DFT results

The reaction Si-O + H2S → Si-SH + H-O of one molecule with one Si-O bond in methyl-terminated OSG (SiCOH) with Me/Si = 1.0 (Si<sub>22</sub>C<sub>22</sub>O<sub>33</sub>H<sub>66</sub> cell) (at one 1.63 Å bond picked for a low transition state, with the attacked Si bonded to 3 O and 1 C, and the leaving O to 2 Si at an angle of 132° to the bond, in the product) was studied in r²SCAN+rVV10 (remark: the glass is a bond-switching model), where its atoms-in-molecules (AIM) charge on the Si undergoing attack equals 3.01 e, its Bader charge q(O) of the leaving atom equals -1.48 e, its Bader charge on the S atom of the molecule equals -0.78 e and its net Bader charge on the transferring H equals 0.67 e.
The reaction Si-Si + HCl → Si-Cl + H-Si of one molecule with one Si-Si bond in glassy SiO_x at x = 1.75 (Si<sub>40</sub>O<sub>70</sub> structural model) (at one 2.29 Å bond picked as typical, with the attacked Si bonded to 3 O and 1 Si, and the leaving Si to 3 O and 1 Si at angles of 108°, 109° and 111° to the bond, at the transition state) was studied in r²SCAN+rVV10 (remark: the glass is a bond-switching model; other bonds change too), where its atoms-in-molecules (AIM) charge on the Si undergoing attack equals 3.16 e, its Bader charge q(Si) of the leaving atom equals 3.16 e, its Bader charge on the Cl atom of the molecule equals -0.71 e and its net Bader charge on the transferring H equals -0.79 e.
The reaction Si-O + NH3 → Si-NH2 + H-O of one molecule with one Si-O bond in HfSiO<sub>4</sub> in non-crystalline form (at one 1.59 Å bond picked for a low transition state, with the attacked Si bonded to 4 O, and the leaving O to 1 Si and 1 Hf at an angle of 117° to the bond, before the molecule comes) was studied in r²SCAN+rVV10 (remark: a learned potential made the glass), where its atoms-in-molecules (AIM) charge on the Si undergoing attack equals 3.24 e and its Bader charge q(O) of the leaving atom equals -1.45 e.
The reaction Si-Si + HCl → Si-Cl + H-Si of one molecule with one Si-Si bond in amorphous H<sub>12</sub>Si<sub>108</sub> (a-Si:H, 10 at.% H) (at one 2.37 Å bond picked as typical, with the attacked Si bonded to 4 Si, and the leaving Si to 4 Si at angles of 90°, 96° and 116° to the bond, before the molecule comes) was studied in r²SCAN+rVV10 (remark: a learned potential made the glass), where its atoms-in-molecules (AIM) charge on the Si undergoing attack equals 0.00 e and its Bader charge q(Si) of the leaving atom equals 0.03 e.